Calculations on free holes in Zr3Pd4Bi2Sb2 (I-42m) with r2SCAN+SOC (remark: The undoped crystal's own electrons and holes change the coefficient by 10 μV/K or more up to 10¹⁸ per cm³ at 600 K and up to 10¹⁹ at 900 K, and the second set's often at heavier doping and lower temperature too. Those values, of which some even have their sign reversed, hang on the gap, and on giving electrons and holes the same relaxation time. HSE06 gives these bands a gap of 0.78 eV) yield a Seebeck coefficient S at T = 300 K and doping concentration 1e+18 cm⁻³ of 591 uV/K, a Seebeck coefficient S at T = 300 K and doping concentration 1e+19 cm⁻³ of 394 uV/K, a Seebeck coefficient S at T = 300 K and doping concentration 1e+20 cm⁻³ of 207 uV/K and a Seebeck coefficient S at T = 300 K and doping concentration 1e+21 cm⁻³ of 75 uV/K.

With HSE06+SOC, we obtain for n-type carriers in C16H16CdO10S (C2) (remark: The electrons are so heavy that they may hop rather than move in bands, which the calculation assumes) a Seebeck coefficient S at T = 300 K and doping concentration 1e+18 cm⁻³ of -728 uV/K, a Seebeck coefficient S at T = 300 K and doping concentration 1e+19 cm⁻³ of -529 uV/K, a Seebeck coefficient S at T = 300 K and doping concentration 1e+20 cm⁻³ of -330 uV/K and a Seebeck coefficient S at T = 300 K and doping concentration 1e+21 cm⁻³ of -119 uV/K.

With r2SCAN+SOC, we obtain for free holes in scandium niobate (C2/m) (remark: The holes are so heavy that they may hop rather than move in bands, which the calculation assumes) a Seebeck coefficient S at T = 300 K and doping concentration 1e+18 cm⁻³ of 823 uV/K, a Seebeck coefficient S at T = 300 K and doping concentration 1e+19 cm⁻³ of 625 uV/K, a Seebeck coefficient S at T = 300 K and doping concentration 1e+20 cm⁻³ of 426 uV/K and a Seebeck coefficient S at T = 300 K and doping concentration 1e+21 cm⁻³ of 227 uV/K.

Calculations on free holes in SrAg2GeSeS3 (P1) with HSE06+SOC yield a Seebeck coefficient S at T = 300 K and doping concentration 1e+18 cm⁻³ of 386 uV/K, a Seebeck coefficient S at T = 300 K and doping concentration 1e+19 cm⁻³ of 197 uV/K and a Seebeck coefficient S at T = 300 K and doping concentration 1e+20 cm⁻³ of 62 uV/K.

Calculations on n-type carriers in strontium bismuth niobate (Cmc21) with HSE06+SOC yield a Seebeck coefficient S at T = 300 K and doping concentration 1e+18 cm⁻³ of -552 uV/K, a Seebeck coefficient S at T = 300 K and doping concentration 1e+19 cm⁻³ of -355 uV/K, a Seebeck coefficient S at T = 300 K and doping concentration 1e+20 cm⁻³ of -168 uV/K and a Seebeck coefficient S at T = 300 K and doping concentration 1e+21 cm⁻³ of -32 uV/K.

Calculations on free holes in Al(SO4)F (C2/c) with r2SCAN+SOC yield a Seebeck coefficient S at T = 300 K and doping concentration 1e+18 cm⁻³ of 680 uV/K, a Seebeck coefficient S at T = 300 K and doping concentration 1e+19 cm⁻³ of 482 uV/K, a Seebeck coefficient S at T = 300 K and doping concentration 1e+20 cm⁻³ of 291 uV/K and a Seebeck coefficient S at T = 300 K and doping concentration 1e+21 cm⁻³ of 138 uV/K.

Calculations on free holes in AsPO5 (P212121) with r2SCAN+SOC (remark: The holes are so heavy that they may hop rather than move in bands, which the calculation assumes) yield a Seebeck coefficient S at T = 300 K and doping concentration 1e+18 cm⁻³ of 769 uV/K, a Seebeck coefficient S at T = 300 K and doping concentration 1e+19 cm⁻³ of 571 uV/K, a Seebeck coefficient S at T = 300 K and doping concentration 1e+20 cm⁻³ of 372 uV/K and a Seebeck coefficient S at T = 300 K and doping concentration 1e+21 cm⁻³ of 172 uV/K.

With r2SCAN+SOC, we obtain for free holes in alphaII-vanadium oxyphosphate (remark: The holes are so heavy that they may hop rather than move in bands, which the calculation assumes) a Seebeck coefficient S at T = 300 K and doping concentration 1e+18 cm⁻³ of 852 uV/K, a Seebeck coefficient S at T = 300 K and doping concentration 1e+19 cm⁻³ of 653 uV/K, a Seebeck coefficient S at T = 300 K and doping concentration 1e+20 cm⁻³ of 455 uV/K and a Seebeck coefficient S at T = 300 K and doping concentration 1e+21 cm⁻³ of 256 uV/K.

Calculations on holes in HoPtSb (F-43m) with r2SCAN+SOC (remark: The undoped crystal's own electrons and holes change the coefficient by 10 μV/K or more up to 10¹⁹ per cm³ at 600 K and up to 10¹⁹ at 900 K, and the second set's often at heavier doping and lower temperature too. Those values hang on the gap, and on giving electrons and holes the same relaxation time. In the DFT code and without spin-orbit coupling, HSE06 gives these bands a gap of 0.74 eV) yield a Seebeck coefficient S at T = 300 K and doping concentration 1e+18 cm⁻³ of 342 uV/K, a Seebeck coefficient S at T = 300 K and doping concentration 1e+19 cm⁻³ of 169 uV/K and a Seebeck coefficient S at T = 300 K and doping concentration 1e+20 cm⁻³ of 56 uV/K.

Calculations on electrons in Cu2SO4 (Fddd) with HSE06+SOC yield a Seebeck coefficient S at T = 300 K and doping concentration 1e+18 cm⁻³ of -471 uV/K, a Seebeck coefficient S at T = 300 K and doping concentration 1e+19 cm⁻³ of -276 uV/K, a Seebeck coefficient S at T = 300 K and doping concentration 1e+20 cm⁻³ of -108 uV/K and a Seebeck coefficient S at T = 300 K and doping concentration 1e+21 cm⁻³ of -27 uV/K.

Calculations on n-type carriers in AuSn2As3 (Cc) with HSE06+SOC yield a Seebeck coefficient S at T = 300 K and doping concentration 1e+18 cm⁻³ of -13 uV/K, a Seebeck coefficient S at T = 300 K and doping concentration 1e+19 cm⁻³ of -25 uV/K, a Seebeck coefficient S at T = 300 K and doping concentration 1e+20 cm⁻³ of -70 uV/K and a Seebeck coefficient S at T = 300 K and doping concentration 1e+21 cm⁻³ of -26 uV/K.

With HSE06+SOC, we obtain for n-type carriers in RbLiBr2 (Cmcm) a Seebeck coefficient S at T = 300 K and doping concentration 1e+18 cm⁻³ of -367 uV/K, a Seebeck coefficient S at T = 300 K and doping concentration 1e+19 cm⁻³ of -180 uV/K and a Seebeck coefficient S at T = 300 K and doping concentration 1e+20 cm⁻³ of -53 uV/K.

With r2SCAN+SOC, we obtain for n-type carriers in C6H18O8P2Zn (C2/c) a Seebeck coefficient S at T = 300 K and doping concentration 1e+18 cm⁻³ of -558 uV/K, a Seebeck coefficient S at T = 300 K and doping concentration 1e+19 cm⁻³ of -361 uV/K, a Seebeck coefficient S at T = 300 K and doping concentration 1e+20 cm⁻³ of -168 uV/K and a Seebeck coefficient S at T = 300 K and doping concentration 1e+21 cm⁻³ of -26 uV/K.

With r2SCAN+SOC, we obtain for free holes in CaGaAlSe4 (P4/nbm) a Seebeck coefficient S at T = 300 K and doping concentration 1e+18 cm⁻³ of 591 uV/K, a Seebeck coefficient S at T = 300 K and doping concentration 1e+19 cm⁻³ of 393 uV/K, a Seebeck coefficient S at T = 300 K and doping concentration 1e+20 cm⁻³ of 204 uV/K and a Seebeck coefficient S at T = 300 K and doping concentration 1e+21 cm⁻³ of 59 uV/K.

Calculations on holes in K2TiS3 (C2/c) with r2SCAN+SOC yield a Seebeck coefficient S at T = 300 K and doping concentration 1e+18 cm⁻³ of 597 uV/K, a Seebeck coefficient S at T = 300 K and doping concentration 1e+19 cm⁻³ of 400 uV/K, a Seebeck coefficient S at T = 300 K and doping concentration 1e+20 cm⁻³ of 206 uV/K and a Seebeck coefficient S at T = 300 K and doping concentration 1e+21 cm⁻³ of 56 uV/K.

With r2SCAN+SOC, we obtain for n-type carriers in C20H12FeN8Pt (P-1) (remark: The undoped crystal's own electrons and holes change the coefficient by 10 μV/K or more up to 10¹⁸ per cm³ at 900 K, and the second set's often at heavier doping and lower temperature too. Those values hang on the gap, and on giving electrons and holes the same relaxation time. r2SCAN usually makes a gap too narrow. HSE06 gives these bands a gap of 2.79 eV; The electrons are so heavy that they may hop rather than move in bands, which the calculation assumes) a Seebeck coefficient S at T = 300 K and doping concentration 1e+18 cm⁻³ of -740 uV/K, a Seebeck coefficient S at T = 300 K and doping concentration 1e+19 cm⁻³ of -542 uV/K, a Seebeck coefficient S at T = 300 K and doping concentration 1e+20 cm⁻³ of -342 uV/K and a Seebeck coefficient S at T = 300 K and doping concentration 1e+21 cm⁻³ of -128 uV/K.